When Ca2ScO3 (space group I4/mmm) (face: (0 0 1)) is calculated with DFT (r2SCAN), the surface energy of the lowest termination of (001) is 0.36 J/m² and the work function of the lowest termination of (001) is 3.32 eV. We ran the study of doping limits (r2SCAN, against HSE06's band edges) on behierite (TaBO$_{4}$) and found that its p-type doping limit above the valence-band top is 0.93 eV and its n-type doping limit below the conduction-band bottom is -0.03 eV. We ran hybrid DFT (HSE06) on Si$_{4}$SeS$_{7}$ (space group Cccm, no. 66) and found that its calculated least direct gap is 3.26 eV and its calculated band gap with spin-orbit coupling is 3.22 eV. When the (110) facet of Mo$_{3}$PtN (space group Pm-3m, no. 221) is calculated with DFT (r2SCAN), the surface energy is 2.32 J/m². When Ni$_{4}$Cu$_{2}$Be$_{3}$Si$_{3}$ (space group I4/mmm, no. 139) is calculated with DFT (r2SCAN), the density is 6.47 g/cm³, the energy above competing phases is 40 meV/atom, the cohesive energy is 4.67 eV/atom and the states at Fermi level is 0.30 per eV per atom. We ran a learned potential, on slabs that it relaxed and DFT didn't on Mn5CdSb3 (space group P4/nmm) and found that its mean surface energy of the equilibrium shape, from slabs that a learned potential relaxed and DFT didn't is 0.78 J/m², its share of the equilibrium shape on its main form of face, from slabs that a learned potential relaxed and DFT didn't is 54 %, its flatness of the equilibrium shape, from slabs that a learned potential relaxed and DFT didn't is 1.27, its elongation of the equilibrium shape, from slabs that a learned potential relaxed and DFT didn't is 1 and its sphericity of the equilibrium shape, from slabs that a learned potential relaxed and DFT didn't is 0.91. We ran r2SCAN+rVV10 on V$_{4}$S$_{7}$ (space group C2/m, no. 12) and found that its calculated band gap is 0.00 eV. When Tl$_{3}$CdCl$_{5}$ (space group C2/m, no. 12) is calculated with r2SCAN+rVV10, the calculated least direct gap is 3.08 eV.